TiO2 in P42/mnm, rutile-type structure, in tension along [001], other stresses relaxed
functional: r2SCAN
remark: past the first instability in r2SCAN
transverse strain (along [100], at 30% tensile strain): -7.2 %
transverse strain (along [100], at 32.5% tensile strain): -7.4 %
transverse strain (along [100], at 35% tensile strain): -7.7 %
transverse strain (along [100], at 37.5% tensile strain): -7.9 %
transverse strain (along [100], at 40% tensile strain): -8.0 %
transverse strain (along [100], at 42.5% tensile strain): -8.2 %

W in Im$\bar{3}$m, No. 229, ordered alloy with germanium at a site fraction x = 1/16 on the tungsten sublattice, charge-neutral W$_{15}$Ge cell with Pm-3m symmetry, uniaxial tensile loading along [100], all other stress components relaxed to zero
functional: r2SCAN
transverse strain (along [010], at 15% tensile strain): -4.8 %
transverse strain (along [010], at 16.2% tensile strain): -5.3 %
transverse strain (along [010], at 17.5% tensile strain): -5.8 %

TiAl3 in I4/mmm, D022 structure, in tension along [001], other stresses relaxed
functional: r2SCAN
transverse strain (perpendicular to the load and to [100], at 1% tensile strain): -0.2 %
transverse strain (perpendicular to the load and to [100], at 2.5% tensile strain): -0.4 %
transverse strain (perpendicular to the load and to [100], at 5% tensile strain): -0.6 %
transverse strain (perpendicular to the load and to [100], at 7.5% tensile strain): -0.8 %
transverse strain (perpendicular to the load and to [100], at 10% tensile strain): -1.0 %
transverse strain (perpendicular to the load and to [100], at 12.5% tensile strain): -1.2 %

NbSi$_{2}$ in P6$_{2}$22, No. 180, C40 structure, uniaxial tension along [0001], all other stress components relaxed
functional: r2SCAN
transverse strain (along [2-1-10], at 15% tensile strain): -2.2 %